Computed values

optB88-vdW//r²SCAN+rVV10 run on amorphous Al2O3 film surface with an areal OH density of 7.2/nm², reaction GeH4 → GeH3* + H* (with the H going to the surface's O), 1.11 nm² cell (remark: not checked against measurements; one patch of a glass that a learned potential made; the slab has a lower form) finished: reaction energy from the separated reactants to the adsorbed products, with the surface annealed = 0.12 eV
r²SCAN+rVV10//rev-vdW-DF2 run on the reaction TiF* → Ti* + F* on Al-terminated γ-TiAl(110) (remark: this method puts whole depositions too far uphill; the energy of spin polarization is rev-vdW-DF2's; the slab's lower magnetic state isn't used) finished: ΔE of reaction with adsorbates at infinite separation = 0.87 eV
r²SCAN+rVV10//rev-vdW-DF2 run on reaction MoOCl4* + SiCl3* → MoOCl3* + SiCl4* on the Si-terminated Mo3Si(110) surface (remark: this method puts whole depositions too far uphill) finished: ΔE of reaction with adsorbates at infinite separation = 0.60 eV
optB88-vdW//rev-vdW-DF2 run on the reaction Co(iPr-amd)2* + H* → Co(iPr-amd)* + HiPr-amd* on Al/Co-terminated CoAl(110), HiPr-amd: N,N'-diisopropylacetamidine, iPr-amd: N,N'-diisopropylacetamidinate (remark: this method puts whole depositions too far uphill; the program warned about an electronic state) finished: ΔE of reaction with adsorbates at infinite separation = -0.43 eV
r²SCAN+rVV10//rev-vdW-DF2 run on cyclo[C(CHCH)CHCHCHCHCH]* + O* → cyclo[C(CCH)CHCHCHCHCH]* + OH* on Mo(110) (remark: not checked against measurements) finished: ΔE of reaction with adsorbates at infinite separation = 0.43 eV
rev-vdW-DF2 run on CH2* → CH* + H* on Si-terminated CoSi2(111) with 16.1 Si/nm² preadsorbed, 1.12 nm² cell (remark: not checked against measurements) finished: ΔE of reaction with adsorbates at infinite separation = 0.59 eV
optB88-vdW//rev-vdW-DF2 run on reaction between Al(CH3)3 and Ni(tmeda)Cl2 giving Al(CH3)3Cl and Ni(tmeda)Cl on the Al/Ni-terminated (110) facet of NiAl (all species adsorbed), tmeda: tetramethylethylenediamine (remark: this method puts whole depositions too far uphill) finished: ΔE of reaction with adsorbates at infinite separation = -0.75 eV
RPBE//rev-vdW-DF2 run on Al(CH3)3* dissociation into Al(CH3)2* and CH3* on W(110) (remark: this method puts whole depositions too far uphill) finished: ΔE of reaction with adsorbates at infinite separation = -0.79 eV